Calculated properties

* 9-micron zincblende BN film with a doping level of 2 x 10^15 cm^-3: VASP (PBE) voltage at breakdown 3150 V, field required for an electron-initiated impact ionization coefficient of 10⁴/cm 7.30 MV/cm, impact ionization (II) threshold for holes 6.45 eV
* DyZrGa6 in Fm-3m, pair: Dy Zr: PET-OMat, in a cluster expansion on structures that the potential relaxed and DFT didn't antisite fraction at 1000 K from an MLIP-based cluster expansion 50 %, ordering energy from an MLIP-based cluster expansion -9 meV atom⁻¹
* Li₂O₃Si in C222₁: DFT (r2SCAN) calculated energy band gap 6.20 eV
* RbKCuP in Pnma: r²SCAN+rVV10 magnetic moment per atom 0.00 Bohr magnetons per atom